DFT results

According to HSE06 on r2SCAN geometries, an O atom (bonded to 3 In and 1 Zn; 2.80 Å from the defect) at interstitial H (charge -1; as H on metal; nearest metals Zn at 1.6 Å, Zn at 1.7 Å, Zn at 2.9 Å, Zn at 3.1 Å and In at 3.3 Å) in low-density amorphous structure of InGaZnO<sub>4</sub> at 5.53 grams per cubic centimetre (remark: such values missed their lab check; a learned potential made the glass; usually not the lowest form at this charge) has a ¹⁷O quadrupolar coupling constant C_Q of 1.96 MHz.